formula, symmetry, case, theory, remark, maximum zone-center phonon frequency (no LO-TO splitting) [cm-1]
CrP2, P-6m2, -, vdW-DF, without LO-TO splitting, 497
C4H10N2O4, P212121, pressurized to 2 GPa, HSE06+D3(BJ), without LO-TO splitting, 3627
Hg2Zn3Se5, R3m, -, Stillinger-Weber (force field), without LO-TO splitting, 326
Pt2CuZn, Pmmm, -, DFT-PBEsol, without LO-TO splitting, 226
C20H10N2, P-1, pressurized to 6 GPa, rVV10, doubtful: the cell isn't fully relaxed; without LO-TO splitting, 3208
La3Cu4Si4, I-43m, -, SevenNet-l3i5 (machine-learned potential), without LO-TO splitting, 350
Cd4SiGe3N8, P-4, -, PET-OMAD-S (machine-learned potential), without LO-TO splitting, 838
Fe2NiSn3, Cmmm, -, PET-OMat-S (machine-learned potential), without LO-TO splitting, 251
NbRu5C4, P4/mmm, -, DFT-PBEsol, without LO-TO splitting, 532
TaTi2Si2C5, P3m1, -, MACE-MPA-0 (machine-learned potential), without LO-TO splitting, 669
Sc3Zn, Pm-3m, -, MACE-MPA-0 (machine-learned potential), without LO-TO splitting, 211
Mn5Al, Cmmm, -, DFT-PBEsol, without LO-TO splitting, 390